DFT-PBEsol gives Mg2Zn2SeTe3 (P-4m2) an enthalpy of formation of -0.64 eV atom⁻¹.
WC predicts that GaAl3P3As (Pmm2) has an enthalpy of formation of -0.51 eV atom⁻¹.